Simulation summary

formula; symmetry; system; method; remark; result
Cu₇Sn; Fm-3m; Bi-for-Sn substitution, site fraction 1/4; r²SCAN+SOC; -; electronic DOS in a window of about ±0.4 eV centered on the Fermi energy 0.295 states/eV per atom
Ti₂Fe(001); I4/mmm; film thickness 9.4 Å; r²SCAN+rVV10; doubtful; "electronic DOS in a window of about ±0.2 eV centered on the Fermi energy 0.808 states/eV per atom; DOS spin polarization near E_F 8.45 %; maximum local spin moment 1.460 Bohr magnetons"
Sr₂Pd₂Bi₃; C2/m; -; PET-MAD-S 1.6 (machine-learned potential); -; heat of formation -0.7 eV per atom
Y6MnSn2; -; (10-10) film, about 14 Å thick (on the ordered crystal's own axes); GGA-PBEsol; -; theoretical energy band gap 0.0 eV
Ga₂Se₂Te; Cc; neutral antisite Te on the Ga sublattice (next to 3 Se and 1 Te), 40-atom supercell; DD-RSH-CAM; doubtful; "theoretical largest gap near E_F 1.052 eV; theoretical occupied-unoccupied gap 1.052 eV"
Nb₂CSi(11-20); P6₃/mmc; film thickness 8.0 Å; r²SCAN; -; electronic DOS in a window of about ±0.2 eV centered on the Fermi energy 0.449 states/eV per atom
Cs₂Y₂S₃Te; P3m1; neutral vacant S site (site 1 of 3), 32-atom supercell; HSE; -; "theoretical largest gap near E_F 1.011 eV; theoretical occupied-unoccupied gap 0.417 eV; net magnetic moment of the simulation cell (spin only) 0.000 Bohr magnetons; maximum local spin moment 0.000 Bohr magnetons"
La4Ag2As4SO; Cm; -; GGA-PBEsol; doubtful: the cell and its end members may not have kept one structure; mixing energy relative to La₂AgAs₂O and La₂AgAs₂S in the C2/m structure 47.78 meV per atom
MgNi₄Al₈; C2/m; neutral antisite Ni on the Al sublattice (14-fold site), 26 atoms per supercell, pure elements as reference; MACE-MPA-0 (machine-learned potential); -; ΔE_f -0.2 eV
La₂Ga₂Sn; P4/mbm; Al-for-Sn substitution, site fraction 1/6; HSE; -; substitutional energy 0.6 eV
TaNi₉Sb₂; P4/mmm; W-for-Ta substitution, site fraction 1/4; r²SCAN+SOC; -; electronic DOS in a window of about ±0.4 eV centered on the Fermi energy 0.689 states/eV per atom
AgSn₅; Fmmm; In-for-Ag substitution, site fraction 1/4; GGA-PBEsol; -; substitutional energy 0.2 eV